Simulation summary

| formula | symmetry | case | functional | remark | result |
|---|---|---|---|---|---|
| cubic Dy₂O₃ | - | cobalt-on-dysprosium substitution, on the 8a site with 6 O neighbours at a mean 2.28 Å | r²SCAN with HSE06 band edges | a further charge may be stable; this method missed its lab check | highest stable charge state 2 e; lowest stable charge state q -2 e |
| ordered Sc₀.₁₂₅Al₀.₈₇₅N | Cm, No. 8 | vanadium replacing Al, ordered alloy, Wyckoff position 2a, coordinated by 4 N at an average distance of 1.91 Å | DD-RSH-CAM | this method missed its lab check | highest stable charge state 2 e |